r²SCAN run on Hf (space group P63/mmc), vacancy-assisted potassium migration, on Hf's site, paired with a vacancy of Hf finished: K magnetic moment at the saddle point = 0.01 Bohr magnetons, saddle-point relaxation volume = 0.6 Å3, minimum K-Hf distance at the transition state = 3.09 angstrom